First-principles data

Al3NiTi in Cmcm by AM05 (remark: doubtful: it includes the strain energy of another functional's geometry) → energy of mixing from Ti2Al3 and Ni2Al3 in the I4/mmm structure 142.0 meV/atom